- B3NPAs (Cm): GFN1-xTB (tight binding) directionally averaged hole effective mass (harmonic mean) 0.220 m0, VRH shear modulus G 115.4 GPa, VRH-averaged elastic modulus E 291.9 GPa, polycrystalline Poisson's ratio ν (Hill average) 0.265, Vickers hardness H_V from an empirical formula 17.43 GPa
- Cd1 P1 Te3 (C2/m), +1.2% (001) biaxial strain: PBEsol+D3(BJ) (remark: doubtful: the gap is so narrow that the bands may be inverted) directionally averaged hole effective mass (harmonic mean) 0.410 m0
- NaAgO (I4/mmm): LDA directionally averaged hole effective mass (harmonic mean) 2.422 m0
- Ge1 S4 Se4 Sn2 Zr1 (C2): r2SCAN (remark: doubtful) directionally averaged hole effective mass (harmonic mean) 1.464 m0
- HfSn2S3Se3 (P3m1): rev-vdW-DF2 directionally averaged hole effective mass (harmonic mean) 0.279 m0
- Rb5Cl3Br2 (Immm), +1% biaxial strain in the (001) plane: optB88-vdW (remark: doubtful) directionally averaged hole effective mass (harmonic mean) 1.984 m0
- Al1 Ga1 In2 S6 (P-6m2), pressure: 1 GPa: LAK (remark: doubtful) directionally averaged hole effective mass (harmonic mean) 1.148 m0
- 3R-MoSSe (R3m): PBE+D3(BJ) directionally averaged hole effective mass (harmonic mean) 0.764 m0
- Cd1 Pb1 S2 (P3m1), pressure: 1 GPa: PBE directionally averaged hole effective mass (harmonic mean) 0.773 m0
- YLuO3 (R32): WC (remark: doubtful) directionally averaged hole effective mass (harmonic mean) 1.654 m0
- Li2 O5 Sn2 (Ccc2): PBEsol directionally averaged hole effective mass (harmonic mean) 3.374 m0
- 21R-SiC (R3m), +1.5% biaxial strain in the (11-20) plane: LDA directionally averaged hole effective mass (harmonic mean) 0.661 m0, average in-plane stress (tensile positive) 8.122 GPa [experiment: unstrained SiC (phase not stated): hole mass = 1 m_e]
- LaBiAl2O6 (I-42m): WC (remark: doubtful) directionally averaged hole effective mass (harmonic mean) 1.242 m0
- Bi1 C2 Ta1 (R3m): PBEsol directionally averaged hole effective mass (harmonic mean) 0.663 m0
- Sc3GaN4 (C2/m): revPBE directionally averaged hole effective mass (harmonic mean) 0.474 m0
- Li2 Nb1 O6 Ta1 (R3), -0.75% (11-20) biaxial strain: vdW-DF-cx directionally averaged hole effective mass (harmonic mean) 2.086 m0